{"compound": "oxygen vacancy (V_O) in the vicinity of the Al₂O₃/In₀.₅Ga₀.₅As(110) interface", "system": "4.2 Å into the amorphous Al2O3 from interface 2, the lower (110) face of In0.5Ga0.5As against Al2O3, at a site bonded to 3 Al", "method": "TASK", "remark": "one site in one model; includes a wider rearrangement of the stack; a lower structure may be missing; the same calculation in HSE06 missed its lab check", "Et − Ev (+2/0), In₀.₅Ga₀.₅As [eV]": 0.66}